Simulation summary

| Compound | System | Theory | Remark | Average Bader charge per cation in cation layer 1 from the higher-E_vac surface [e] | Average Bader charge per cation in cation layer 2 from the higher-E_vac surface [e] | Average Bader charge per cation in cation layer 3 from the higher-E_vac surface [e] | Average Bader charge per cation in cation layer 4 from the higher-E_vac surface [e] | Average Bader charge per cation in cation layer 5 from the higher-E_vac surface [e] |
|---|---|---|---|---|---|---|---|---|
| substrate-free film comprising 5 (111) cation planes of the cubic ZrO2 crystal (P-43m) | with 4 adsorbed H2O per face in a 45 Å² surface unit cell | r2SCAN+rVV10 | not checked against measurements; the film left that phase as it relaxed, and what it became depends on the search; some molecules are loosely bound and turn easily; sensitive to the arrangement of H | 2.69 | 2.69 | 2.69 | 2.69 | 2.69 |